Calculated properties

Cu3Al (space group Pmmn), Al on Cu's site paired with one Cu vacancy, with the a axis shorter than b
functional: r2SCAN + transition-state theory with r2SCAN vibrations
remark: this method missed its lab check on diffusion in compounds; a lower path may exist
log10 of the defect's own diffusion coefficient in cm²/s at 300 °C (along a): -10.7

aluminum vacancy at the aluminum/lutetium-terminated (111) face of Al$_3$Lu in the L12 structure, unreconstructed
functional: r2SCAN + transition-state theory with r2SCAN vibrations
remark: this method missed its lab check on pure metals' adatoms; this ideal face wouldn't be stable in equilibrium
log10 of the defect's own diffusion coefficient in cm²/s at 300 °C: -11.6
log10 of the surface mass-transport diffusivity δD in cm³/s at 100 °C (stoichiometric crystal): -34.9
log10 of the surface mass-transport diffusivity δD in cm³/s at 300 °C (stoichiometric crystal): -25.8
log10 of the surface mass-transport diffusivity δD in cm³/s at 400 °C (stoichiometric crystal): -23.2

Ni$_5$Al$_3$ (space group Cmmm), Ni_Al-V_Al pair, a < b setting
functional: r2SCAN + transition-state theory with r2SCAN vibrations
remark: this method missed its lab check on diffusion in compounds; a lower path may exist; a lower form of the defect may exist
log10 of the defect's own diffusion coefficient in cm²/s at 300 °C (along a): -19.9

LaSi$_2$ (space group I4$_1$/amd), La self-interstitial
functional: RPBE + transition-state theory with r2SCAN vibrations
remark: the same calculation in r2SCAN missed its lab check on diffusion in compounds; its lowest form is La on Si's site plus Si interstitial; a lower path may exist
log10 of the defect's own diffusion coefficient in cm²/s at 300 °C (in the basal plane): -10.1

YSi (space group Cmcm), Si self-interstitial
functional: r2SCAN + transition-state theory with r2SCAN vibrations
remark: this method missed its lab check on diffusion in compounds; a lower path may exist
log10 of the defect's own diffusion coefficient in cm²/s at 300 °C (along b): -11.8

Si adatom on the mixed Pd/Si-terminated Pd$_2$Si(11$\bar{2}$1) surface (Fe$_2$P structure), lowest-energy displacement pattern found for the top atoms in the termination's own unit cell
functional: RPBE + transition-state theory with r2SCAN vibrations
remark: the same calculation in r2SCAN missed its lab check on pure metals' adatoms; the vibrations may not be converged with the k-points; the crystal distorts easily, so it may depend on the cell; may be far off, as the crystal is nearly unstable; the path runs obliquely to this direction
log10 of the defect's own diffusion coefficient in cm²/s at 300 °C (along [11-2]): -7.1
log10 of the surface mass-transport diffusivity δD in cm³/s at 100 °C (along [11-2], stoichiometric crystal): -29.2
log10 of the surface mass-transport diffusivity δD in cm³/s at 300 °C (along [11-2], stoichiometric crystal): -22.6
log10 of the surface mass-transport diffusivity δD in cm³/s at 400 °C (along [11-2], stoichiometric crystal): -20.9

Mo adatom on Mo/Si-terminated A15 Mo3Si(100), unreconstructed surface, lowest-energy termination
functional: PBEsol + transition-state theory with r2SCAN vibrations
remark: the same calculation in r2SCAN missed its lab check on pure metals' adatoms
log10 of the defect's own diffusion coefficient in cm²/s at 300 °C (along the slower of two perpendicular surface axes): -19.1
log10 of the surface mass-transport diffusivity δD in cm³/s at 100 °C (along the slower of two perpendicular surface axes, stoichiometric crystal): -53.5
log10 of the surface mass-transport diffusivity δD in cm³/s at 300 °C (along the slower of two perpendicular surface axes, stoichiometric crystal): -38.2
log10 of the surface mass-transport diffusivity δD in cm³/s at 400 °C (along the slower of two perpendicular surface axes, stoichiometric crystal): -34.0

Cu2Al3 (space group P-3m1), Cu-Al divacancy
functional: PBEsol + transition-state theory with r2SCAN vibrations
remark: the same calculation in r2SCAN missed its lab check on diffusion in compounds; its lowest form is 2 × Cu vacancy plus Cu on Al's site; a lower path may exist
log10 of the defect's own diffusion coefficient in cm²/s at 300 °C (along c): -12.0

Al$_4$Ca (space group I4/mmm), V_Al–V_Ca complex
functional: PBEsol + transition-state theory with r2SCAN vibrations
remark: the same calculation in r2SCAN missed its lab check on diffusion in compounds; a lower path may exist; an unusually small prefactor, for which the harmonic approximation is untested
log10 of the defect's own diffusion coefficient in cm²/s at 300 °C (in the basal plane): -19.0

TaSi$_2$ (space group P6$_2$22), Ta_Si-V_Si pair
functional: RPBE + transition-state theory with r2SCAN vibrations
remark: the same calculation in r2SCAN missed its lab check on diffusion in compounds
log10 of the defect's own diffusion coefficient in cm²/s at 300 °C (along c): -16.1

ZrAl (space group Cmcm), Zr on Al's site paired with one Al vacancy
functional: PBEsol + transition-state theory with r2SCAN vibrations
remark: the same calculation in r2SCAN missed its lab check on diffusion in compounds
log10 of the defect's own diffusion coefficient in cm²/s at 300 °C (along a): -16.5

Al$_6$Re (space group Cmcm), Al self-interstitial
functional: RPBE + transition-state theory with r2SCAN vibrations
remark: the same calculation in r2SCAN missed its lab check on diffusion in compounds
log10 of the defect's own diffusion coefficient in cm²/s at 300 °C (along a): -7.0